Al3Ti (I4/mmm), interstitial Ti, D022 structure by RPBE (remark: not checked against measurements; its lowest form is Ti on Al's site plus Al interstitial) -> effective defect formation energy in the stoichiometric compound at 300 °C 3.32 eV, binding energy Eb (positive means attraction) for Ti on Al's site and Al interstitial 0.04 eV
RhSi (P213), Rh-Si divacancy by RPBE (remark: the same calculation in r2SCAN missed its lab check on diffusion in compounds) -> effective defect formation energy in the stoichiometric compound at 300 °C 1.87 eV